DFT results

HSE06 hybrid DFT run on beta-Ga2O3, Te incorporated on the O sublattice (TeO), O site with 4 Ga ligands, mean bond length 2.01 Å, net spin moment 0 μB when the charge is +6 and 1 μB when it is +5, metastable geometry at charge +5 (remark: it has rearranged away from the named sites; the same atoms are lower as another defect; one charge is never the lowest (negative U); an unsure charge correction; one vibration describes it poorly; from an extrapolated curve; such values missed their lab check) finished: Huang Rhys factor (charge +5, from the geometry of charge +6) = 46
DD-r2SCAN run on β-Si3N4, O interstitial (O_i), total magnetic moment 1 μB for q = -1 and 0 μB for q = -2 (remark: one charge is never the lowest (negative U); one vibration describes it poorly; such values missed their lab check) finished: Huang Rhys factor (charge -1, from the geometry of charge -2) = 31, effective phonon energy (charge -1, along the -1/-2 configuration coordinate) = 39 meV, Huang Rhys factor (charge -2, from the geometry of charge -1) = 47, effective phonon energy (charge -2, along the -1/-2 configuration coordinate) = 45 meV, emission width at 0 K (electron capture at charge -1) = 0.48 eV
HSE06 hybrid DFT run on bixbyite In2O3 (space group Ia-3), S incorporated on the O sublattice (SO), total magnetic moment 0 μB for q = +4 and 1 μB for q = +3, metastable configuration at q = +4 (remark: the same atoms are lower as another defect; one charge is never the lowest (negative U); one vibration describes it poorly; from an extrapolated curve; such values missed their lab check) finished: Huang Rhys factor (charge +4, from the geometry of charge +3) = 42, Huang Rhys factor (charge +3, from the geometry of charge +4) = 110
HSE06 hybrid DFT run on alpha-quartz SiO2 (space group P3_221), Sn incorporated on the Si sublattice (SnSi), total magnetic moment 0 μB for q = 0 and 1 μB for q = -1 (remark: the same atoms are lower as another defect; one vibration describes it poorly; such values missed their lab check) finished: Huang Rhys factor (charge 0, from the geometry of charge -1) = 85, effective phonon energy (charge 0, along the 0/-1 configuration coordinate) = 21 meV, Huang Rhys factor (charge -1, from the geometry of charge 0) = 49, effective phonon energy (charge -1, along the 0/-1 configuration coordinate) = 26 meV, emission width at 0 K (hole capture at charge -1) = 0.63 eV
r2SCAN meta-GGA run on monoclinic HfO2 (space group P2_1/c), Si incorporated on the Hf sublattice (SiHf), total magnetic moment 0 μB for q = 0 and 1 μB for q = -1, metastable configuration at q = 0 (remark: one vibration describes it poorly; such values missed their lab check) finished: Huang Rhys factor (charge 0, from the geometry of charge -1) = 46, effective phonon energy (charge 0, along the 0/-1 configuration coordinate) = 39 meV, effective phonon energy (charge -1, along the 0/-1 configuration coordinate) = 29 meV
HISS run on InGaZnO4 (space group P2/m), H interstitial paired with the O self-interstitial (H_i–O_i), cation-ordered cell, M = 1 μB at charge 0, M = 0 μB at charge -1 (remark: one charge is never the lowest (negative U); one vibration describes it poorly; such values missed their lab check) finished: Huang Rhys factor (charge 0, from the geometry of charge -1) = 59, effective phonon energy (charge 0, along the 0/-1 configuration coordinate) = 20 meV, Huang Rhys factor (charge -1, from the geometry of charge 0) = 53, effective phonon energy (charge -1, along the 0/-1 configuration coordinate) = 32 meV
HSE06 hybrid DFT run on monoclinic ZrO2 (space group P2_1/c), missing Zr atom (VZr), total magnetic moment 0 μB for q = -2 and 1 μB for q = -3, metastable configuration at q = -2 (remark: one charge is never the lowest (negative U); one vibration describes it poorly; from an extrapolated curve; such values missed their lab check) finished: Huang Rhys factor (charge -2, from the geometry of charge -3) = 49, Huang Rhys factor (charge -3, from the geometry of charge -2) = 140
r2SCAN meta-GGA run on zircon-type HfSiO4, missing Hf atom (VHf), total magnetic moment 0 μB for q = -2 and 1 μB for q = -3 (remark: a lower electronic state was found; one charge is never the lowest (negative U); less sure for a partly filled level; one vibration describes it poorly; such values missed their lab check) finished: Huang Rhys factor (charge -2, from the geometry of charge -3) = 8.8, effective phonon energy (charge -2, along the -2/-3 configuration coordinate) = 83 meV, Huang Rhys factor (charge -3, from the geometry of charge -2) = 110, effective phonon energy (charge -3, along the -2/-3 configuration coordinate) = 40 meV
r2SCAN meta-GGA run on GaN, As incorporated on the N sublattice paired with a missing Ga atom (AsN–VGa), total magnetic moment 1 μB for q = 0 and 0 μB for q = -1 (remark: the same atoms are lower as another defect; it has rearranged away from the named sites; one vibration describes it poorly; one charge is never the lowest (negative U); such values missed their lab check) finished: Huang Rhys factor (charge 0, from the geometry of charge -1) = 55, effective phonon energy (charge 0, along the 0/-1 configuration coordinate) = 24 meV, effective phonon energy (charge -1, along the 0/-1 configuration coordinate) = 21 meV, emission width at 0 K (hole capture at charge -1) = 0.29 eV
r2SCAN meta-GGA run on alpha-Al2O3 (space group R-3c), Se on O's site, net spin 1 μB at charge +3 and 0 μB at charge +2, in a metastable form at charge +3 and +2 (remark: one charge is never the lowest (negative U); one vibration describes it poorly; such values missed their lab check) finished: Huang Rhys factor (charge +3, from the geometry of charge +2) = 58, effective phonon energy (charge +3, along the +3/+2 configuration coordinate) = 24 meV, Huang Rhys factor (charge +2, from the geometry of charge +3) = 75, effective phonon energy (charge +2, along the +3/+2 configuration coordinate) = 26 meV, emission width at 0 K (electron capture at charge +3) = 0.58 eV
r2SCAN meta-GGA run on AlN, N-on-Al antisite defect (NAl), total magnetic moment 1 μB for q = -1 and 2 μB for q = -2 (remark: one vibration describes it poorly; from an extrapolated curve; such values missed their lab check) finished: Huang Rhys factor (charge -2, from the geometry of charge -1) = 100
r2SCAN meta-GGA run on 4H-SiC, Be incorporated on the C sublattice (BeC), cubic-like C lattice site (k), N↑ − N↓ = 2 at charge +2 and 3 at charge +1 (moments in μB), local-minimum but not lowest-energy structure at charge +2 (remark: it has rearranged away from the named sites; one charge is never the lowest (negative U); one vibration describes it poorly; such values missed their lab check) finished: Huang Rhys factor (charge +2, from the geometry of charge +1) = 15, effective phonon energy (charge +2, along the +2/+1 configuration coordinate) = 51 meV, Huang Rhys factor (charge +1, from the geometry of charge +2) = 15, effective phonon energy (charge +1, along the +2/+1 configuration coordinate) = 76 meV, emission width at 0 K (electron capture at charge +2) = 0.29 eV